DFT-PBE predicts that a (110)-oriented surface of chalcopyrite lithium gallium telluride (I4̄2d) (4.5 Å film) has a surface energy γ of 0.24 J/m².